| crystal | symmetry | system | theory | remark | conduction-band effective mass [m_0] |
|---|---|---|---|---|---|
| InGa3O6 | Cm | - | rSCAN | - | 0.24 |
| K3TeF | Pm-3m | +2.4% biaxial strain in the (001) plane | PBE+D3(BJ) | - | 0.28 |
| GeBiSbTe4 | - | 2D form, in-plane strain: +0.5%, biaxial | DFT (PBEsol) | doubtful: the gap is so narrow that the bands may be inverted | 0.09 |
| monoclinic Ba2LaSbO6 | C2/m | - | DFT (PBE) | - | 0.60 |